First-principles data

Co2La9Sn3 (P-3m1) was studied in r2SCAN meta-GGA, where its shear elastic modulus equals 23 GPa and its modulus of elasticity in tension equals 59 GPa.
Na4O4Pb (P-1) was studied in r2SCAN+rVV10, where its shear elastic modulus equals 23 GPa and its modulus of elasticity in tension equals 59 GPa.
Within r2SCAN meta-GGA, B4Mn (Pnnm) is found to have a shear elastic modulus of 264 GPa.
K2AuBi (Cmcm) was studied in r2SCAN meta-GGA, where its shear elastic modulus equals 7 GPa and its modulus of elasticity in tension equals 19 GPa.
Within r2SCAN meta-GGA, AgCu4Dy (F-43m) is found to have a shear elastic modulus of 44 GPa and a modulus of elasticity in tension of 117 GPa.
anti-CdI2-type OTi2 was studied in r2SCAN meta-GGA, where its shear elastic modulus equals 121 GPa and its modulus of elasticity in tension equals 301 GPa.
Cu2NiSc (R-3m) was studied in r2SCAN meta-GGA, where its shear elastic modulus equals 52 GPa and its modulus of elasticity in tension equals 138 GPa.
CdGdPb2 (P4/mmm) was studied in r2SCAN meta-GGA, where its shear elastic modulus equals 22 GPa and its modulus of elasticity in tension equals 60 GPa.